Computed values

Within r²SCAN, wolframite-type InNbO4 is found to have an isochoric specific heat at 298 K of 0.418 J/(g K). InSbS4 [P2/m, monoclinic] was studied in r2SCAN+rVV10, where its isochoric specific heat at 298 K equals 0.373 J/(g K). Na2UBr6 [P-3m1] was studied in r2SCAN+U, where its isochoric specific heat at 298 K equals 0.287 J/(g K). Within r2SCAN+rVV10, Ca2BiF [P2_1/c, monoclinic] is found to have an isochoric specific heat at 298 K of 0.301 J/(g K). C2H3N3S [P2_1/c, monoclinic] was studied in r2SCAN+rVV10, where its isochoric specific heat at 298 K equals 0.969 J/(g K). CaCrP2O7 [P-1, triclinic] was studied in r2SCAN+U, where its isochoric specific heat at 298 K equals 0.679 J/(g K). SrCa8As6 [R-3, rhombohedral] was studied in r2SCAN+rVV10, where its isochoric specific heat at 298 K equals 0.415 J/(g K). Ba2Y(CO3)2F3 [Pbcn, orthorhombic] was studied in r²SCAN, where its isochoric specific heat at 298 K equals 0.464 J/(g K).